Relaxed structures from a DFT study of Ga on Si's site next to S on O's site in SiO2 (P3221)

They can include metastable forms, forms that only their symmetry keeps from distorting, and reference structures, such as a clean host or a free molecule. Many lattices were held, and may come from another functional. Learned potentials proposed many of the starting structures, and made any amorphous part.

A supercell with the defect (1 Ga, 47 O, 1 S and 23 Si atoms, charge +2, net moment 1 μB), relaxed in r2SCAN:
72
Lattice="0 -8.5203 -5.416 0 8.5203 -5.416 9.8384 0 -5.416" pbc="T T T"
O 8.216 0.546 -13.891
O 9.059 2.975 -13.489
O 6.324 -1.132 -13.284
Si 7.26 0.024 -12.667
Si 9.754 4.184 -12.662
Si 9.635 -4.181 -12.618
O 8.63 -3.03 -12.081
O 6.366 1.223 -12.065
O 8.724 5.279 -12.066
O 8.177 -0.532 -11.467
O 3.087 -0.599 -11.363
O 5.8 3.661 -11.447
Si 8.619 -1.958 -10.871
Si 8.655 6.42 -10.905
Si 3.727 -1.996 -10.825
Si 6.35 2.263 -10.818
O 7.669 -6.035 -10.257
O 5.188 -1.713 -10.219
O 7.822 2.518 -10.224
O 3.017 2.583 -10.215
S 0.787 0.992 -10.149
O 2.766 -2.576 -9.666
O 7.646 -2.452 -9.682
O 7.67 5.952 -9.716
O 5.405 1.746 -9.61
Si 8.682 -6.619 -9.19
Si 1.295 -2.286 -9.073
Si 6.194 -2.18 -9.05
Si 3.933 2.018 -8.999
Si 8.745 2.009 -8.992
Si 6.272 6.218 -8.974
O 0.764 -3.626 -8.375
O 3.331 0.641 -8.399
O 8.159 0.645 -8.359
O 5.675 -3.544 -8.346
O 5.766 4.849 -8.306
O 1.401 -1.11 -7.953
O 6.225 -1.081 -7.878
O 3.846 -5.357 -7.823
O 3.892 3.114 -7.814
O 8.793 3.109 -7.805
Si 2.354 0.008 -7.282
Si 4.876 -4.301 -7.21
Si 7.204 0.018 -7.223
Si 4.784 4.279 -7.152
O 1.422 1.114 -6.577
O 3.824 5.474 -6.634
O 6.24 1.121 -6.538
O 3.751 -3.328 -6.394
O 0.964 -7.532 -6.321
O 3.277 -0.678 -6.119
O 8.146 -0.695 -6.106
O 0.797 3.596 -6.042
O 0.718 -4.629 -5.946
O 5.624 3.656 -5.922
Ga 2.375 -4.409 -5.405
Si 3.793 -1.981 -5.396
Si 1.337 2.222 -5.392
Si 6.152 2.234 -5.38
O 0.296 6.677 -4.862
O 0.254 -1.765 -4.801
O 2.807 2.485 -4.776
O 5.189 -1.81 -4.689
O 2.633 -2.647 -4.383
O 0.38 1.725 -4.186
O 5.212 1.708 -4.155
Si 1.197 -2.22 -3.601
Si 3.741 2.024 -3.553
O 0.862 -3.636 -2.946
O 3.052 0.788 -2.768
O 1.337 -1.096 -2.48
Si 2.171 0.02 -1.681

A supercell with the defect (1 Ga, 47 O, 1 S and 23 Si atoms, charge +2, net moment 1 μB), relaxed in HSE06:
72
Lattice="0 -8.5203 -5.416 0 8.5203 -5.416 9.8384 0 -5.416" pbc="T T T"
O 8.238 0.557 -13.876
O 9.088 2.985 -13.511
O 6.335 -1.114 -13.305
Si 7.27 0.027 -12.67
Si 9.768 4.184 -12.663
Si 9.64 -4.178 -12.617
O 8.631 -3.038 -12.076
O 6.381 1.222 -12.064
O 8.733 5.265 -12.06
O 8.173 -0.546 -11.473
O 5.806 3.653 -11.459
O 3.077 -0.611 -11.373
Si 8.604 -1.969 -10.87
Si 8.651 6.41 -10.91
Si 3.718 -2.001 -10.827
Si 6.347 2.26 -10.821
O 7.665 -6.041 -10.244
O 5.166 -1.703 -10.207
S 0.782 0.982 -10.158
O 7.808 2.52 -10.21
O 3 2.604 -10.191
O 2.749 -2.582 -9.681
O 7.619 -2.46 -9.697
O 7.651 5.952 -9.735
O 5.387 1.745 -9.63
Si 8.688 -6.616 -9.188
Si 1.289 -2.282 -9.076
Si 6.18 -2.17 -9.051
Si 3.93 2.028 -9
Si 8.744 2.015 -8.991
Si 6.267 6.225 -8.976
O 0.764 -3.613 -8.367
O 3.325 0.659 -8.396
O 5.661 -3.52 -8.33
O 8.169 0.656 -8.349
O 5.783 4.863 -8.287
O 1.409 -1.102 -7.968
O 6.235 -1.064 -7.892
O 3.855 -5.352 -7.833
O 3.919 3.119 -7.814
O 8.806 3.115 -7.811
Si 2.36 0.007 -7.286
Si 4.875 -4.3 -7.207
Si 7.214 0.019 -7.224
Si 4.801 4.281 -7.146
O 1.43 1.096 -6.561
O 3.838 5.468 -6.627
O 6.257 1.115 -6.528
O 3.75 -3.345 -6.378
O 0.972 -7.534 -6.313
O 3.287 -0.695 -6.142
O 8.153 -0.71 -6.121
O 0.806 3.58 -6.053
O 0.724 -4.623 -5.953
O 5.636 3.648 -5.921
Ga 2.366 -4.408 -5.399
Si 3.784 -1.989 -5.397
Si 1.337 2.212 -5.391
Si 6.155 2.228 -5.376
O 0.279 6.674 -4.853
O 0.228 -1.772 -4.786
O 2.798 2.48 -4.767
O 5.167 -1.817 -4.673
O 2.611 -2.638 -4.399
O 0.369 1.726 -4.196
O 5.204 1.704 -4.165
Si 1.189 -2.21 -3.601
Si 3.741 2.027 -3.554
O 0.876 -3.618 -2.929
O 3.058 0.8 -2.755
O 1.341 -1.076 -2.499
Si 2.172 0.025 -1.685

A supercell with the defect (1 Ga, 47 O, 1 S and 23 Si atoms, charge +2, net moment 1 μB), relaxed in PBEsol:
72
Lattice="0 -8.5203 -5.416 0 8.5203 -5.416 9.8384 0 -5.416" pbc="T T T"
O 8.219 0.51 -13.911
O 9.042 2.945 -13.461
O 6.305 -1.145 -13.265
Si 7.255 0.023 -12.67
Si 9.741 4.179 -12.663
Si 9.634 -4.178 -12.621
O 8.623 -3.012 -12.099
O 6.354 1.241 -12.09
O 8.711 5.295 -12.085
O 8.17 -0.51 -11.446
O 5.801 3.687 -11.434
O 3.096 -0.574 -11.345
Si 8.626 -1.95 -10.87
Si 8.663 6.431 -10.906
Si 3.739 -1.985 -10.824
Si 6.351 2.271 -10.825
O 7.692 -6.035 -10.275
O 5.217 -1.697 -10.239
O 7.834 2.531 -10.237
O 2.989 2.572 -10.209
S 0.817 0.99 -10.134
O 7.672 -2.469 -9.663
O 7.696 5.943 -9.699
O 2.793 -2.577 -9.647
O 5.406 1.741 -9.611
Si 8.702 -6.641 -9.198
Si 1.304 -2.287 -9.076
Si 6.202 -2.191 -9.051
Si 3.929 2.013 -8.993
Si 8.746 2.006 -8.992
Si 6.28 6.209 -8.973
O 0.769 -3.646 -8.396
O 5.656 -3.57 -8.377
O 3.335 0.618 -8.407
O 8.154 0.627 -8.378
O 5.768 4.824 -8.322
O 1.38 -1.115 -7.938
O 6.213 -1.105 -7.854
O 3.824 -5.388 -7.795
O 3.876 3.103 -7.793
O 8.777 3.102 -7.79
Si 2.345 0.009 -7.277
Si 4.863 -4.309 -7.213
Si 7.195 0.018 -7.222
Si 4.781 4.28 -7.149
O 3.815 5.49 -6.65
O 1.405 1.132 -6.593
O 6.218 1.133 -6.558
O 3.726 -3.327 -6.406
O 0.957 -7.524 -6.319
O 3.268 -0.66 -6.095
O 8.146 -0.67 -6.086
O 0.796 3.624 -6.024
O 0.712 -4.624 -5.935
O 5.627 3.676 -5.901
Ga 2.366 -4.411 -5.395
Si 3.795 -1.981 -5.391
Si 1.34 2.233 -5.391
Si 6.159 2.239 -5.377
O 0.32 6.695 -4.882
O 0.276 -1.744 -4.817
O 2.825 2.499 -4.791
O 5.211 -1.806 -4.707
O 2.649 -2.661 -4.36
O 0.395 1.719 -4.172
O 5.229 1.695 -4.141
Si 1.193 -2.23 -3.597
Si 3.742 2.009 -3.556
O 0.849 -3.669 -2.977
O 3.036 0.752 -2.803
O 1.312 -1.125 -2.443
Si 2.161 0.015 -1.677

A supercell with the defect (1 Ga, 47 O, 1 S and 23 Si atoms, charge +2, net moment 1 μB), relaxed in RPBE:
72
Lattice="0 -8.5203 -5.416 0 8.5203 -5.416 9.8384 0 -5.416" pbc="T T T"
O 8.185 0.507 -13.928
O 9.013 2.942 -13.441
O 6.283 -1.163 -13.239
Si 7.235 0.022 -12.665
Si 9.73 4.185 -12.662
Si 9.627 -4.186 -12.62
O 8.627 -2.995 -12.116
O 6.32 1.237 -12.087
O 8.685 5.297 -12.089
O 8.179 -0.488 -11.445
O 5.8 3.699 -11.427
O 3.116 -0.555 -11.337
Si 8.646 -1.935 -10.876
Si 8.664 6.424 -10.893
Si 3.752 -1.979 -10.824
Si 6.348 2.274 -10.82
O 7.696 -6.005 -10.29
O 5.245 -1.698 -10.255
O 7.846 2.528 -10.254
O 3.02 2.553 -10.239
S 0.795 1.001 -10.132
O 7.705 -2.472 -9.659
O 7.709 5.929 -9.672
O 2.819 -2.58 -9.631
O 5.426 1.737 -9.583
Si 8.679 -6.632 -9.194
Si 1.319 -2.31 -9.063
Si 6.222 -2.206 -9.058
Si 3.93 2 -8.992
Si 8.744 1.996 -8.993
Si 6.276 6.206 -8.97
O 0.798 -3.685 -8.388
O 5.686 -3.607 -8.406
O 3.338 0.595 -8.411
O 8.159 0.604 -8.384
O 5.739 4.808 -8.352
O 1.377 -1.141 -7.91
O 3.813 -5.384 -7.791
O 6.209 -1.13 -7.842
O 3.836 3.097 -7.79
O 8.75 3.099 -7.788
Si 2.337 0.008 -7.269
Si 4.869 -4.303 -7.223
Si 7.194 0.006 -7.218
Si 4.756 4.279 -7.161
O 3.793 5.498 -6.661
O 1.381 1.144 -6.612
O 6.21 1.133 -6.567
O 3.737 -3.286 -6.436
O 0.949 -7.507 -6.329
O 8.144 -0.667 -6.064
O 3.266 -0.62 -6.061
O 0.798 3.644 -6.018
O 0.685 -4.632 -5.912
O 5.621 3.688 -5.913
Ga 2.368 -4.419 -5.409
Si 3.808 -1.956 -5.389
Si 1.338 2.241 -5.395
Si 6.158 2.247 -5.388
O 0.333 6.667 -4.876
O 0.307 -1.718 -4.831
O 2.834 2.506 -4.804
O 5.239 -1.774 -4.724
O 2.68 -2.648 -4.335
O 0.406 1.716 -4.162
O 5.24 1.694 -4.139
Si 1.204 -2.224 -3.594
Si 3.745 2.01 -3.56
O 0.839 -3.672 -2.99
O 3.046 0.734 -2.819
O 1.3 -1.13 -2.419
Si 2.169 0.017 -1.675
